DFT results

| crystal | symmetry | system | functional | result |
|---|---|---|---|---|
| Rh6Zn5B | Immm | (001) surface, 12.2 Å film | GGA-PBEsol | density of electronic states g(E) within roughly 0.2 eV on either side of the Fermi level 0.724 states/eV per atom |
| SrLaIr | #156 | Ce dopant on a La site, 1 in 9 | GGA-PBEsol | density of electronic states g(E) within roughly 0.4 eV on either side of the Fermi level 0.942 states/eV per atom |
| ordered Rb2Al1.5In0.5Ga | #44 | - | PET-OMat-S (machine-learned potential) | bulk modulus 18 GPa |
| Si6CSn4Ge | #1 | - | r²SCAN | density of electronic states g(E) within roughly 0.4 eV on either side of the Fermi level 0.061 states/eV per atom |